Simulation summary

Within r2SCAN+SOC, a neutral Ti monovacancy (V_Ti) in tetragonal Ir4Sc3Ti [P4/mmm] (32-atom cell) is found to have a mean density of states in a window of roughly ±0.4 eV centred on EF of 0.329 states/eV per atom. A neutral Rh monovacancy (V_Rh) (site 2 of 2) in tetragonal MgNiRh2 [I-4m2] (32-atom cell) was studied in r2SCAN (remark: doubtful: the average over energy may be far from the value at the Fermi level itself, and can even change the other way), where its mean density of states in a window of roughly ±0.4 eV centred on EF equals 1.021 states/eV per atom. monoclinic As3Be4Rb [C2/m] was studied in r2SCAN, where its atomic volume equals 18.0 Å³/atom. In experiments on CdO (phase not stated), the band gap is 0.84 eV (low-temperature data where available). Within HSE06, tetragonal cadmium monoxide (CdO) [I4/mcm] is found to have a calculated largest gap near EF of 1.013 eV and a calculated HOMO-LUMO energy gap ΔEHL of 1.013 eV. Within PBEsol, the (10-11) surface plane of hexagonal Cr6Ge6Sc [P6/mmm] (7.6 Å film) (remark: doubtful) is found to have a spin polarisation near the Fermi level of 4.80 % and a maximum local spin moment of 0.976 μ_B. Ti3Ni2AgAl15 [Cm] was studied in r2SCAN+rVV10, where its heat of formation equals -0.15 eV/atom. rhombohedral Hf2RhV3 [R-3m] was studied in r2SCAN+SOC, where its mean density of states in a window of roughly ±0.4 eV centred on EF equals 0.796 states/eV per atom. Within HSE06, hexagonal perovskite barium nickel trioxide is found to have a calculated largest gap near EF of 3.170 eV and a calculated HOMO-LUMO energy gap ΔEHL of 3.170 eV. Within HSE06, orthorhombic GeO4Ti [Pmmm] is found to have a calculated energy band gap of 3.18 eV. Within BEEF-vdW, a Ca-on-La substitution (Ca_La) in m-lanthanum orthoniobate (1 in 4) (remark: doubtful: it includes the strain energy of another functional's geometry) is found to have a substitution energy of 3.92 eV. Within HISS, a neutral C vacancy (next to 6 Ti) in Ti2W2C3 [R3m] (28-atom cell) (remark: doubtful: the average over energy may be far from the value at the Fermi level itself, and can even change the other way) is found to have a mean density of states in a window of roughly ±0.4 eV centred on EF of 0.290 states/eV per atom. Mo substituting for Sn (3-fold site) in Sn3O4 [P21/c] (1 in 12) was studied in r2SCAN (remark: doubtful: it includes the strain energy of another functional's geometry), where its substitution energy equals 2.97 eV. A neutral Y interstitial (Y_i) in monoclinic AsSbSe2Y4 [P2/m] (32-atom cell, from the pure elements) was studied in PBEsol, where its formation energy E_f equals 4.18 eV. Within HSE06, TaNb4Mo5 [P4/mmm] is found to have a calculated energy band gap of 0.00 eV. A Cu-on-Be substitution (Cu_Be) in monoclinic strontium tetrafluoroberyllate (SrBeF4) [P21/c] (1 in 8) was studied in HSEsol, where its calculated largest gap near EF equals 4.662 eV, its calculated HOMO-LUMO energy gap ΔEHL equals 4.662 eV, its net spin magnetic moment per cell equals 1 μ_B and its maximum local spin moment equals 0.818 μ_B. Within PBEsol, monoclinic Ge3LaPt [P2/m] (remark: without LO-TO splitting) is found to have a highest phonon wavenumber at q = 0 (without LO–TO splitting) of 269 cm^-1.